Calculations on the B adatom on the (100) surface of Cu (Fm-3m, #225) (bulk-terminated stepped (9 -1 1) surface, step edge along [011], terrace width 11.4 Å, one B per 7.6 Å of step length, step site coordinated to 2 Cu at the foot of the step, 2 Cu on the terrace and 1 Cu at the step edge) with RPBE on rescaled PBEsol geometries (remark: not checked against measurements) yield an energy relative to its best terrace site of 0.02 eV.
With RPBE on rescaled PBEsol geometries, we obtain for the Br adatom on the (0001) surface of Ru (P6₃/mmc, #194) ((01-19) vicinal slab, no reconstruction, alternating A/B steps, avg. terrace width 10.5 Å, coverage: 1 Br per 8.1 Å of step, site: fcc at B step (close-packed, triangular microfacet), Br-Ru bonds: 2 edge + 1 terrace) (remark: not checked against measurements) an energy relative to its best terrace site of -0.23 eV.